PBEsol gives Nb2Mo2O11 (R-3m) an electron effective mass m* of 0.62 m₀. rev-vdW-DF2 predicts that a sheet of WMo2Se3Te3 (Cm) (number of layers: 2) (remark: doubtful) has an electron effective mass m* of 0.66 m₀. rVV10 gives ordered SnS0.5Se1.5 (Cm) (remark: doubtful) an electron effective mass m* of 0.28 m₀. HSE06 predicts that a sheet of hafnium molybdate (P-3m1) (1L) has an electron effective mass m* of 0.68 m₀. r2SCAN+rVV10 gives YBiO2Se (Cmcm) an electron effective mass m* of 0.57 m₀. LDA (VWN) gives Mg2SnSiAs4 (I-4) an electron effective mass m* of 0.08 m₀. LDA gives Sr4Si3GeF4 (Pm) an electron effective mass m* of 0.28 m₀. r2SCAN+D3(BJ) predicts that a sheet of SbSeCl (R-3m) (number of layers: 3) has an electron effective mass m* of 0.20 m₀. OFR2 predicts that Li2Ba2ThS5 (C2/m) has an electron effective mass m* of 0.61 m₀. r2SCAN+SOC gives RaAg2SnSe4 (I222) an electron effective mass m* of 0.25 m₀. r2SCAN predicts that SrPbZr2Se6 (Pmn21) has an electron effective mass m* of 0.65 m₀. HISS gives α-PbO2-type germanium(IV) oxide an electron effective mass m* of 0.29 m₀. rev-vdW-DF2 predicts that H2HgNBr (Pmma) has an electron effective mass m* of 0.49 m₀. PBEsol predicts that MgZn5S2Se4 (Cm) has an electron effective mass m* of 0.13 m₀. TASK predicts that Bi4Sb2Se4Te5 (Cm) has an electron effective mass m* of 0.21 m₀. PBEsol predicts that SrAg2Te2 (C2/c) has an electron effective mass m* of 0.34 m₀.